Simulation summary

Formula; System; Method; Remark; Result
a-SiO2 slab with a surface OH concentration of 4.1 per nm²; reaction O-H* + SiH3(NiPr2) → O-SiH2(NiPr2)* + H2 (first ligand exchange), in-plane supercell area of 1.45 nm²; transition-state theory on rev-vdW-DF2//r2SCAN+rVV10; "r2SCAN+rVV10 missed its lab check on barriers; one patch of a glass that a learned potential made"; "log10 of the rate constant of crossing the barrier in s⁻¹ (from the adsorbed state, 100 °C) -3.9; log10 of the rate constant of crossing the barrier in s⁻¹ (from the adsorbed state, 200 °C) -0.4; log10 of the rate constant of crossing the barrier in s⁻¹ (from the adsorbed state, 300 °C) 2.0; log10 of the rate constant of crossing the barrier in s⁻¹ (from the adsorbed state, 400 °C) 3.6"
Si(100)-(2×1) surface with every surface dimer terminated by one H per atom; "etch step (*Si)SiF3 + HF(g) + NH3(g) → *SiH + NH3(g) + SiF4(g) (HF breaking the last Si-Si back bond, with NH3 as the proton's relay; once the site has reacted with 2 HF), surface area of 1.18 nm² per cell"; transition-state theory on ωB97M-V//r2SCAN+rVV10; "r2SCAN+rVV10 missed its lab check on barriers; a higher saddle may lie on the way"; "log10 of the rate constant of crossing the barrier in s⁻¹ (from an intermediate, 25 °C) 2.6; log10 of the rate constant of crossing the barrier in s⁻¹ (from an intermediate, 250 °C) 7.2; log10 of the rate constant of crossing the barrier in s⁻¹ (from an intermediate, 600 °C) 9.7"
otherwise Cl-covered Si(001)-2×1 with rebonded SB steps; reaction CH3* + H* → CH4(g) (recombinative desorption) at two neighbouring rebonded atoms at a step's foot (Ge-CH3 and Ge-H), 4.73 nm² cell; transition-state theory on HSE06-D3(BJ)//r2SCAN+rVV10 with a CCSD(T) cluster correction; "r2SCAN+rVV10 missed its lab check on barriers; a state with two lone dangling bonds may have a lower, spin-polarized form"; "log10 of the rate constant of crossing the barrier in s⁻¹ (400 °C) -6.9; log10 of the rate constant of crossing the barrier in s⁻¹ (600 °C) -2.3; log10 of the rate constant of crossing the barrier in s⁻¹ (800 °C) 0.6; log10 of the rate constant of crossing the barrier in s⁻¹ (1000 °C) 2.6"